{"formula": "YNi deposited on germanium(110)", "xc": "r2SCAN with HSE06 band edges", "remark": "this method failed its lab check", "electron barrier [eV]": 0.54, "hole barrier [eV]": 0.12}
{"formula": "I-42d ZnSnAs2(100) on F-43m InP(100), fit 2", "xc": "HSE06", "remark": "not checked against measurements", "valence offset (film less substrate) [eV]": 0.52, "conduction offset (film less substrate) [eV]": -0.21}
{"formula": "dicopper antimonide deposited on gallium nitride (0001)", "xc": "r2SCAN with HSE06 band edges", "remark": "this method failed its lab check", "electron barrier [eV]": 0.90, "hole barrier [eV]": 2.25}
{"formula": "Si0.90625Ge0.09375/Si0.75Ge0.25 on Si0.25Ge0.75(001)", "xc": "HSE06 + spin-orbit coupling", "electron barrier from the first layer into the second [eV]": 0.127, "hole barrier from the first layer into the second [eV]": -0.071, "calculated first layer's gap [eV]": 0.648, "calculated second layer's gap [eV]": 0.704}
{"formula": "R-3m Bi(01-12) on R-3m LiRhO2(10-14)", "xc": "r2SCAN+rVV10", "shortest distance across [Å]": 2.55, "interface dipole [eV]": -0.09}
{"formula": "PtZn on β-Ga2O3(001)", "xc": "r2SCAN", "interface energy [J/m²]": 1.54}
{"formula": "monoclinic strontium metaniobate (010)/cubic lead telluride (110) interface", "xc": "r2SCAN+rVV10", "work of separation [J/m²]": 0.51, "shortest distance across [Å]": 2.63, "interface dipole [eV]": -0.51}
{"formula": "beryllium oxide (11−20)/osmium(0001) interface", "xc": "r2SCAN+rVV10 with HSE06 band edges", "electron barrier [eV]": 5.34}